Compound & Space group & Case & Functional & Remark & Result \\
\hline
CsRb$_2$ReO$_4$ & I-42m & - & SCAN0 & - & calculated direct band gap 4.237 eV \\
C$_{26}$H$_{16}$O$_2$ & P2/c & - & r2SCAN+D3(BJ) & - & average O-site bond length (2 nearest neighbors) 1.374 Å \\
RuNi$_5$Cu$_4$ & P4/mmm & - & DFT (LDA) & - & density of states within about 0.2 eV of the Fermi energy 1.392 states/eV per atom \\
Co$_3$Ni$_2$AgIn$_2$ & R3m & - & r2SCAN+rVV10 & doubtful: it includes the strain energy of another functional's geometry & enthalpy of formation 0.21 eV atom⁻¹ \\
Ti$_2$AuAg & Pmm2 & - & DFT (r2SCAN) & - & enthalpy of formation -0.23 eV atom⁻¹ \\
Mg2HfBiO6 & R3, rhombohedral & (0001) biaxial strain, ε = -2.4% & DFT (r2SCAN) & - & lattice parameter along the a axis 5.235 Å; unit-cell parameter c 14.65 Å; density ρ 7.625 g/cm^3; average distance from each atom to its closest neighbor 2.031 Å; shortest center-to-vertex distance in the Bi coordination polyhedron 2.175 Å; distance from bismuth to the furthest atom in its first coordination sphere 2.312 Å \\
InAl5As3Sb3 & P3m1 & - & DFT (r2SCAN) & - & enthalpy of formation -0.37 eV atom⁻¹ \\
Li$_2$HgSiS$_2$Se$_2$ & Fmm2 & - & DFT (r2SCAN) & - & density ρ 4.326 g/cm^3; average distance from each atom to its closest neighbor 2.303 Å; lattice parameter along the a axis 7.901 Å; b 8.062 Å; unit-cell parameter c 11.20 Å; average Li-site bond length (4 nearest neighbors) 2.470 Å \\
C$_2$H$_6$N$_4$Se$_2$ & P2$_1$/c & at 1.5 GPa & rVV10 & without LO-TO splitting & highest-frequency Γ mode without LO–TO splitting 3263 1/cm \\
Cd$_2$Ti$_2$SnO$_8$ & C2/m & - & DFT (PBEsol) & without LO-TO splitting & highest-frequency Γ mode without LO–TO splitting 668 1/cm \\
Mn$_8$Co$_{10}$NiPd & I4/mmm & -1.2% biaxial strain in the (001) plane & DFT (r2SCAN) & - & density of states within about 0.4 eV of the Fermi energy 0.838 states/eV per atom; spin polarisation in the vicinity of the Fermi level 29.37 %; maximum site-projected spin moment 2.985 μB \\
Mg$_6$TiSe$_8$ & Fm-3m & - & PBEsol+U & - & total (electronic + ionic) dielectric constant 16.7 \\
TiVWCo$_9$ & R3m & -3.6% biaxial strain in the (11-20) plane & DFT (r2SCAN) & doubtful & strain energy per atom 49.97 meV/atom \\
La$_2$Ir$_4$GaSi$_3$ & P-4m2 & - & vdW-DF-C09 & - & density of states within about 0.2 eV of the Fermi energy 0.606 states/eV per atom \\
Ba$_4$Zn$_2$PNAs$_2$ & Pm & -1.5% biaxial strain in the (001) plane, other dimensions held & GW (G₀W₀@HSE06) & - & calculated direct band gap 1.254 eV \\
TiNb$_3$Co$_7$Ag & R3m & - & PBEsol+DMFT & - & largest long-lived d-shell local moment in the paramagnetic state 0.236 μB; largest equal-time local magnetic moment of any d shell 1.773 μB; mass enhancement m*/m 1.379 \\
MnRu$_4$Sn$_3$ & I4/mmm & - & MACE-MPA-0 (machine-learned potential) & - & mean atomic volume 15.9 Å³/atom \\
CuSnSb$_2$ & I-42d & -0.75% biaxial strain in the (001) plane & SevenNet-l3i5 (machine-learned potential) & - & strain energy per atom 0.393 meV/atom; ⟨σ$_∥$⟩ (tension positive) -0.285 GPa \\
ordered CaMg$_{0.5}$Cd$_{1.5}$Ag$_2$ & P-4m2 & - & DFT (PBEsol) & without LO-TO splitting & highest-frequency Γ mode without LO–TO splitting 227 1/cm \\
AgAu$_2$InSn$_2$ & P-4m2 & - & DFT (PBEsol) & - & density ρ 10.38 g/cm^3; average distance from each atom to its closest neighbor 2.809 Å; lattice parameter along the a axis 4.599 Å; unit-cell parameter c 6.463 Å; average Sn-site bond length (4 nearest neighbors) 2.810 Å \\
Hg$_2$MnPN$_4$ & Fmm2 & - & r2SCAN-L & - & maximum site-projected spin moment 3.500 μB \\
MnSnF$_6$ & P-1 & - & DFT (r2SCAN) & - & Debye temperature Θ$_D$ from the average sound velocity 294.6 K \\
TiAu$_2$ & I4/mmm & +0.75% biaxial strain in the (110) plane & DFT (PBEsol) & - & density of states within about 0.2 eV of the Fermi energy 0.616 states/eV per atom; average v$_F$ 2.132 10⁵ m/s; spin polarisation in the vicinity of the Fermi level 34.06 %; maximum site-projected spin moment 0.223 μB; ⟨σ$_∥$⟩ (tension positive) 2.724 GPa \\
VGa$_4$ & Im-3m & - & MACE-MPA-0 (machine-learned potential) & - & compression modulus 72 GPa \\
CrPt & Pmma & -2% biaxial strain in the (001) plane & PBEsol+DMFT & - & calculated energy band gap 0.00 eV \\
C$_{16}$H$_6$S$_6$ & C2/c & at 1.5 GPa & r2SCAN+D3(BJ) & - & distance from sulfur to the furthest atom in its first coordination sphere 1.744 Å; relative volume variation -7.894 % \\
Pb$_2$ZrTaO$_6$ & Fm-3m & - & DFT (PBEsol) & - & mean atomic volume 13.7 Å³/atom \\
Pd$_5$P & Cmme & - & LAK & - & calculated energy band gap 0.00 eV \\
MgCuSe$_2$ & P-6m2 & - & DFT (r2SCAN) & - & mean atomic volume 22.2 Å³/atom \\
InSnO$_3$ & P-31m & -2.4% biaxial strain in the (0001) plane, other dimensions held & DFT (r2SCAN) & - & strong optical absorption onset E$_{onset}$ at 10 μm⁻¹ 3.446 eV; optical reflectance for 589 nm light 13.42 %; 589 nm refractive index 2.156; k at 589 nm 0.004; 193 nm refractive index 1.567; k at 193 nm 0.840 \\
CO$_2$ & P4$_2$/mnm & at 1.5 GPa & optB88-vdW & - & calculated direct band gap 7.120 eV \\
ordered AlTe$_{0.5}$Se$_{0.25}$S$_{0.25}$ & R3m & - & PET-OMAD-S+D3(BJ) (machine-learned potential) & - & mean atomic volume 25.1 Å³/atom \\